Calculated properties

[r²SCAN] Cu2Na2Te4Ti (#12): enthalpy of formation = -0.7 eV per atom
[SCAN] GaIO6Pb (#149), +1% biaxial strain in the (0001) plane: cell volume per atom = 14 Å³ per atom
[GGA-PBEsol] ReSb4V (#8): enthalpy of formation = 0.1 eV per atom
[GGA-PBEsol] MnTaGaC (P-3m1): second-order elastic constant C13 = 124.0 GPa, second-order elastic constant C33 = 295.5 GPa, second-order elastic constant C44 = 128.6 GPa, maximum local spin moment = 2.076 μB, Poisson's ratio (Voigt–Reuss–Hill average) = 0.252, longitudinal acoustic velocity (polycrystalline average) = 5.716 km s⁻¹